Computed values

With HSE06, we obtain for stannous selenide (Pnma, orthorhombic) a calculated monolayer energy gap of 1.65 eV.